Simulation summary

| formula | symmetry | case | theory | result |
|---|---|---|---|---|
| Pd6Pt3Ga | P21/m | (100) surface | r²SCAN | work function 4.71 eV |
| CaLaMgTaO₆ | Pc | - | r²SCAN+rVV10, averaged at 300 K | mean hole mass 6.89 mₑ |
| AgZnGaSe3 | Cm | (010) surface | r²SCAN+rVV10 | semilocal electron affinity 4.66 eV; semilocal ionisation energy 5.27 eV |
| V4GaC3 | P63/mmc | - | r²SCAN, for its lowest face | surface energy 2.02 J/m²; work function 4.23 eV |
| TiGe2O6 | P42/mnm | - | HSE06 | calculated band gap 3.27 eV |
| CoGa₁₅Bi₈P₈ | C2 | - | r²SCAN+rVV10 | bulk modulus 63 GPa |
| NiPd5 | P4/mmm | - | r²SCAN | net magnetic moment 0.45 μB per atom |
| orthorhombic perovskite ScAlO₃ | - | - | HSE06 | formation energy -3.42 eV per atom |